Computed values

Q: What does HSE06 give for Hf4C3N in P4/mmm?
A: The density of states within about 0.2 eV of the Fermi level is 0.138 states/eV per atom.

Q: What does PBEsol+DMFT give for ZrIrCoZn in F-43m?
A: The calculated band gap is 0.00 eV.

Task: estimate the PBEsol result for the neutral V_Ir defect (10-fold site) in Y4Ir4Ga in C2/m (supercell size: 27 atoms).
Answer: density of states within about 0.4 eV of the Fermi level 0.597 states/eV per atom

Q: What does PBEsol give for the neutral V_Al defect in C15 PuAl2 (supercell size: 24 atoms) (remark: doubtful: the cell, or its vacuum, may be too small for this result)?
A: The mean outward shift of the defect site's first shell of neighbours is -0.535 Å and the largest shift of a host atom is 0.680 Å.

Q: What does r2SCAN give for CsK3Ta3BiO12 in R-3m?
A: The density is 7.375 g/cm³, the mean distance to the nearest neighbour is 2.169 Å, the lattice constant a is 11.52 Å, the lattice constant c is 7.012 Å, the mean distance from K to its 12 nearest neighbours is 2.862 Å and the mean distance from Cs to its 12 nearest neighbours is 2.915 Å.

Task: estimate the LDA result for Hf3Zr3CoIn2 in P-62m.
Answer: density of states within about 0.4 eV of the Fermi level 1.071 states/eV per atom

Task: estimate the PET-OMat-S (machine-learned potential) result for Ru2Ge in Pnma.
Answer: elastic Debye temperature 389.1 K

Task: estimate the HISS result for As substituting for Si (5-fold site) in Y2NbIr4Si3 in P-4m2 (1 in 12).
Answer: density of states within about 0.4 eV of the Fermi level 0.430 states/eV per atom

Task: estimate the r2SCAN result for Si substituting for Ga (5-fold site) in La2ZnGa3Al4 in P-4m2 (1 in 12).
Answer: substitution energy 0.48 eV

Q: What does PET-OMAD-S (machine-learned potential) give for a (11-20) slab of Ru2PtAg in R3m (5.4 Å thick layer)?
A: The surface energy is 2.39 J/m2.

Q: What does TPSS give for the Nb_W defect in WAl5 in P6_322 (on 1 of 6 sublattice sites)?
A: The density of states within about 0.4 eV of the Fermi level is 0.188 states/eV per atom.

Task: estimate the HSE06 result for Ta5Bi in P2/m.
Answer: calculated band gap 0.00 eV